First-principles data

DFT (PBEsol) run on tetragonal Al₃AgNi₄ (No. 123) finished: formation energy = -0.46 eV per atom